Task: estimate the DFT-PBEsol result for SrCaNiGa (space group No. 160).
Answer: direction-averaged ρλ 14.08 10⁻¹⁶ Ω m², ρλ perpendicular to the c-axis 12.69 10⁻¹⁶ Ω m², (ρλ)_c 18.03 10⁻¹⁶ Ω m², Poisson's ratio (Hill) 0.378, vL (polycrystal) 3.133 km s⁻¹ and speed of sound (shear waves, polycrystal) 1.388 km s⁻¹